Computed values

Compound & System & Functional & Remark & Result \\
\hline
baddeleyite (ZrO2) & Co-on-Zr substitution & DD-RSH-CAM & less sure for a partly filled d or f shell; this method missed its lab check & transition level above valence band (+2/0) 1.47 eV; transition level below conduction band (+2/0) 4.82 eV; transition level above valence band (0/-1) 1.83 eV; transition level below conduction band (0/-1) 4.46 eV; transition level above valence band (-1/-2) 2.68 eV; transition level below conduction band (-1/-2) 3.61 eV \\
gas-phase dissociation HfCl4(thf)⁻ → HfCl4⁻ + THF & thf: tetrahydrofuran & ωB97M-V//ωB97X-D3(BJ) & not checked against measurements & dissociation energy at 0 K 0.47 eV \\
bare Rh(111) substrate & ordered monolayer of the thiol C12H26S (R-SH → RS* + ½ H2, R = dodecyl), coverage 4.6 molecules nm⁻², 2 per surface cell & optB88-vdW on rev-vdW-DF2 geometries & this kind of calculation missed its lab check; such changes were mostly too negative; noisy by about 0.05 eV & change in work function on coating -1.70 eV \\
wurtzite AlN with 12.5% Be and 12.5% Hf on the cation sublattice & zero stress, one Al36Be6Hf6N48 special quasirandom structure (SQS), single-domain & r2SCAN+rVV10 & - & clamped-ion piezoelectric constant e33 -0.46 C/m²; internal-strain part of the piezoelectric constant e33 2.77 C/m²; clamped-ion elastic constant C33 438 GPa \\
amorphous 1:3:6 indium-gallium-zinc oxide & Zn atom (neighbours O at 1.88, 1.92 and 2.03 Å; H at 1.72 Å; nearest metal Zn at 2.69 Å; 1.72 Å from the defect) at an O vacancy holding two H (charge +1; as two H on metals; the missing O was bonded to 4 Zn; nearest metals Zn at 1.8 Å, Zn at 2.1 Å, Zn at 2.5 Å, Zn at 2.8 Å and Ga at 3.4 Å) & LAK on r2SCAN geometries & a learned potential made the glass; the structure isn't a minimum in HSE06; the isotropic part lacks core polarization; this form is never the stable one in HSE06 & isotropic ⁶⁷Zn hyperfine coupling -21.3 MHz; principal ⁶⁷Zn hyperfine value (smallest in size) -12.4 MHz; principal ⁶⁷Zn hyperfine value (middle in size) -22.7 MHz; principal ⁶⁷Zn hyperfine value (largest in size) -28.7 MHz \\
low-density a-InGaZnO4 model with ρ = 5.53 g·cm⁻³ & O atom (bonded to 1 Ga and 3 Zn; 3.43 Å from the defect) at an O vacancy holding two H (charge +2; as one H on metal and a hydroxyl; the missing O was bonded to 1 In, 1 Ga and 1 Zn; nearest metals Zn at 1.9 Å, In at 2.1 Å, Ga at 2.7 Å, Zn at 3.4 Å and Zn at 3.4 Å) & LAK on r2SCAN geometries & such values missed their lab check; a learned potential made the glass & quadrupole coupling C_Q of ¹⁷O 1.91 MHz \\
zinc-blende AlP & Mo-on-Al substitution, growth conditions chosen to minimise the dopant's formation energy, chemical potentials of -1.16 eV (Mo) and -1.24 eV (Al) referenced to the elements & r2SCAN with HSE06 band edges & an unsure finite-size correction; not checked against measurements & formation energy with Fermi level at valence band top (charge +3) 2.01 eV \\
Si(110) with a single hydrogen atom chemisorbed on each first-layer silicon atom & etch step (*Si)SiF3 + HF(g) + HF(g) → *SiH + HF(g) + SiF4(g) (HF breaking the last Si-Si back bond, with a second HF as the proton's relay; once the site has reacted with 2 HF), in-plane cell area of 1.25 nm² & HSE06-D3(BJ)//r2SCAN+rVV10 & not checked against measurements & co-adsorption energy of both molecules before reaction (negative if bound) -0.57 eV \\
subsurface interstitial N under the Mo(110) surface & 1.8 N atoms/nm², most stable site 2.15 to 4.3 Å deep & rev-vdW-DF2 & - & height of N above the clean surface's top atoms -3.20 Å; distance from N to the nearest Mo 1.96 Å; Bader charge of N -1.45 e \\
elementary step CHNC(CH3)NC* + * → CNC(CH3)NC* + H* on Ru(0001) & - & harmonic transition-state theory on r2SCAN+rVV10//rev-vdW-DF2 & the same calculation in rev-vdW-DF2 missed its lab check on barriers & log10 of the forward rate constant in s⁻¹ (200 °C) 12.4; log10 of the forward rate constant in s⁻¹ (300 °C) 12.5; log10 of the forward rate constant in s⁻¹ (400 °C) 12.6; log10 of the backward rate constant in s⁻¹ (300 °C, per site at unit coverages) 7.8 \\
gaseous WF3(OH) & name: trifluoro(hydroxo)tungsten & ωB97X-D3(BJ) & - & zero-point energy 0.541 eV; lowest harmonic wavenumber 108 cm-1; highest harmonic wavenumber 3963 cm-1 \\
AlN in the wurtzite structure with 2.08% C and 2.08% O anion substitution & no external stress, supercell composition Al48CN46O, one polar domain & PBEsol & the same calculation in r2SCAN+rVV10 missed its lab check & piezoelectric constant d33 5.8 pm/V; piezoelectric constant d31 -2.5 pm/V; piezoelectric constant d15 -2.9 pm/V; piezoelectric constant d33,f of a clamped film (along c) 4.28 pm/V \\
oxygen vacancy in amorphous In–Ga–Zn–O (In:Ga:Zn = 10:1:1) & N = 177 atoms, sample 7 & HISS & a learned potential made the glass; not checked against measurements & transition level below conduction band (+2/0, between each charge's most stable site) -0.04 eV \\
Mo(NH2)F4 adsorbed on Mo/N-terminated β-Mo2N(001) & - & rev-vdW-DF2 & - & shortest bond from adsorbate Mo to surface Mo 2.80 Å; shortest bond from adsorbate F to surface Mo 2.07 Å; shortest bond from adsorbate N to surface Mo 2.13 Å; longest Mo-F bond length within the adsorbate 2.09 Å; Mo-N bond length within the adsorbate 2.08 Å; N-H bond length within the adsorbate 1.03 Å \\
the aqueous cleavage of the Si-O bond of Si(NHSiH3)(OSiH3)(OH)-OSiH3 (a cluster model of silicon oxynitride) by F⁻ & 3 further explicit waters, etchant at 1 mol/L, associative path & ωB97M-V/C-PCM//B3LYP-D4 & this method missed its lab check & Gibbs energy barrier at 25 °C (largest rise from the reactants or any minimum reached first) 62.4 kJ/mol; log10 of the Eyring rate per bond in s⁻¹ (25 °C, 1 mol/L of etchant) 1.9 \\
gas-phase dissociative electron attachment e⁻ + MoEtCl → MoEt + Cl⁻ & - & ωB97M-V//ωB97X-D3(BJ) & not checked against measurements & thermochemical threshold energy at 0 K 0.90 eV \\
the aqueous cleavage of the Ge-Si bond of GeH(SiH3)F-SiH3 (a cluster model of SiGe) by HF2⁻ & 3 further explicit waters, etchant at 1 mol/L, associative path & ωB97M-V/SMD//B3LYP-D4 & this method missed its lab check; rough, as its top isn't a saddle; ωB97M-V's barriers for Ge and SiGe are far above those from measured etch rates & gas-phase electronic part of the Gibbs energy barrier at 25 °C 73.3 kJ/mol; continuum solvation part of the Gibbs energy barrier at 25 °C 21.3 kJ/mol; zero-point part of the Gibbs energy barrier at 25 °C -1.3 kJ/mol; thermal enthalpy part of the Gibbs energy barrier at 25 °C 3.1 kJ/mol; entropic (-TΔS) part of the Gibbs energy barrier at 25 °C 46.5 kJ/mol \\
bare rutile SnO2(110) & ordered monolayer of the phosphonic acid C18H39O3P (R-PO(OH)2 → RPO3H* + H*, R = octadecyl, H* on a surface anion), coverage 4.66 molecules nm⁻², 2 per surface cell & rev-vdW-DF2 & this kind of calculation missed its lab check; sensitive to the slab's thickness; such changes were mostly too negative; not every molecule is bonded to the surface; protons moved, so the layer isn't quite the equation's product & change in work function on coating (the step in the vacuum level, with no band bending) -2.10 eV \\
Cl⁻ formation from gaseous NbO2Cl by electron-induced ion-pair dissociation, leaving NbO2⁺ & - & B2GP-PLYP-D3(BJ)//ωB97X-D3(BJ) & not checked against measurements & thermochemical threshold energy at 0 K 8.91 eV \\
S substituting for Cu at the coincidence interface of Al-terminated θ-CuAl2(001) with O-terminated α-quartz SiO2(0001) & one solute per 1.08 nm² of interface, lattice-matched at 3:5 surface cells with a 15° twist, mismatch strain of 3.5% and -0.4% taken up by SiO2 & RPBE & the same calculation in r2SCAN missed its lab check; an idealized interface, with no sites tried inside the SiO2; the partner has distorted; the conductor would break within itself first; the fracture surfaces are metastable; the bare oxygen-rich face may have a lower form & Rice-Wang change in the work of separation per solute atom (negative if embrittling) (solute on the CuAl2 fracture surface) 0.09 eV \\
La,Ta-codoped polar orthorhombic HfO2 (Pca2₁) with 12.5% La and 12.5% Ta on the cation sites & fully relaxed, single Hf24La4Ta4O64 SQS & LDA & - & mean static permittivity (at fixed strain) 25.4; static permittivity along the long axis a (at fixed strain) 21.9; static permittivity along b (at fixed strain) 27.3; static permittivity along the polar axis c (at fixed strain) 27.0 \\
bare W(110) & reaction Ru(tmm)(CO)3 → Ru(tmm)(CO)3* (between the inhibitors; Ru(tmm)(CO)3 = tricarbonyl(trimethylenemethane)ruthenium) at a full inhibitor layer of ethanol (bound by EtOH → C2H5O* + ½ H2; 6.7 per nm²), less one molecule per cell,, 1.48 nm² cell, gas at 10 Pa & transition-state theory on r2SCAN+rVV10 & not checked against measurements; a structure isn't fully relaxed; from a constrained structure, not a true saddle; the inhibitors move aside, over an unknown barrier; the reference layer relaxed to a lower form; the top may be a constrained point on the way into the layer; with estimated vibrations & log10 of the net rate per site in s⁻¹, ignoring competing reactions (150 °C) -10.4; log10 of the net rate per site in s⁻¹, ignoring competing reactions (250 °C) -9.0; log10 of the net rate per site in s⁻¹, ignoring competing reactions (350 °C) -8.0 \\
the reaction CH2CC(O)CCHCHC* → CHCC(O)CCHCHC* + H* on Ir(111) & - & harmonic transition-state theory on optB88-vdW//rev-vdW-DF2 & the same calculation in rev-vdW-DF2 missed its lab check on barriers & log10 of the forward rate constant in s⁻¹ (200 °C) 8.1; log10 of the forward rate constant in s⁻¹ (300 °C) 8.9; log10 of the forward rate constant in s⁻¹ (400 °C) 9.5; log10 of the backward rate constant in s⁻¹ (300 °C, per site at unit coverages) 6.9 \\
amorphous In-Ga-Zn oxide (In:Ga:Zn = 3:1:1) & O atom (bonded to 3 In at 2.12 to 2.15 Å), defect-free, quenched sample 3 & r2SCAN with semicore states & such values missed their lab check; a learned potential made the glass & quadrupole coupling C_Q of ¹⁷O 4.64 MHz \\